Calculated properties

crystal; symmetry; functional; calculated band gap [eV]
Ti3WCo2; P4/mmm; WC; 0.00